DFT results

With r2SCAN+rVV10 on rev-vdW-DF2 geometries, we obtain for an ordered monolayer of the phosphonic acid C12H24F3O3P (R-PO(OH)2 → RPO3H* + H*, R = 12,12,12-trifluorododecyl, H* on a surface anion) on bare α-Al2O3(0001) (2.56 molecules per nm², 1 per cell) (remark: not checked against measurements; protons moved, so the layer isn't quite the equation's product; includes a rearrangement of the surface) a per-molecule reaction energy ΔEr (from the uncoated surface and gaseous reactant, ΔEr < 0 favorable) of -5.49 eV. With rev-vdW-DF2, we obtain for an ordered monolayer of the phosphonic acid C6H6F9O3P (R-PO(OH)2 → RPO3H* + ½ H2, R = 1H,1H,2H,2H-perfluorohexyl) on clean W(110) single-crystal surface (coverage 2.83 molecules nm⁻², 1 per surface cell) (remark: not checked against measurements) a per-molecule reaction energy ΔEr (from the uncoated surface and gaseous reactant, ΔEr < 0 favorable) of -2.85 eV, an area-normalized reaction energy with respect to the uncoated substrate and the vapor (negative values favorable) of -8.1 eV/nm² and a bare-surface work function Φ0 of 5.11 eV. With BEEF-vdW on rev-vdW-DF2 geometries, we obtain for an ordered monolayer of the thiol C18H38S (R-SH → RS* + ½ H2, R = octadecyl) on clean Cu(100) single-crystal surface (coverage 3.94 molecules nm⁻², 1 per surface cell) (remark: not checked against measurements; without the metal adatoms that real thiolates bind) a per-molecule reaction energy ΔEr (from the uncoated surface and gaseous reactant, ΔEr < 0 favorable) of -2.13 eV. With rev-vdW-DF2, we obtain for an ordered monolayer of the amine C8H19N (R-NH2 → RNH2*, R = octyl) on (-111) face of bare monoclinic HfO2 (coverage 4.58 molecules nm⁻², 2 per surface cell) (remark: not checked against measurements) a per-molecule reaction energy ΔEr (from the uncoated surface and gaseous reactant, ΔEr < 0 favorable) of -1.62 eV and an area-normalized reaction energy with respect to the uncoated substrate and the vapor (negative values favorable) of -7.4 eV/nm². Calculations on an ordered monolayer of the sulfonic acid C10H5F17O3S (R-SO3H → RSO3* + H*, R = 1H,1H,2H,2H-perfluorodecyl, H* on a surface anion) on bare Cu2O(111) (2.15 molecules per nm², 2 per cell) with r2SCAN+rVV10 on rev-vdW-DF2 geometries (remark: not checked against measurements; a non-stoichiometric surface may be more stable; includes a rearrangement of the surface) yield a per-molecule reaction energy ΔEr (from the uncoated surface and gaseous reactant, ΔEr < 0 favorable) of -3.07 eV. Calculations on an ordered monolayer of the amine C4H11N (R-NH2 → RNH2*, R = butyl) on clean Mo(110) single-crystal surface (coverage 4.77 molecules nm⁻², 1 per surface cell) with optB88-vdW on rev-vdW-DF2 geometries (remark: not checked against measurements) yield a per-molecule reaction energy ΔEr (from the uncoated surface and gaseous reactant, ΔEr < 0 favorable) of -1.42 eV.